Calculated properties

r2SCAN run on diamond cubic elemental silicon [Fd3̄m], As–Si defect pair (As_Si–Siᵢ), q = +1, point group C1, approximately Cs (remark: the structure may be metastable in r2SCAN; further local modes may be missing) finished: minimum Si–Si distance at the defect (64-site cell, 1 k-point) = 2.300 Å, net integrated spin magnetization = 0 μB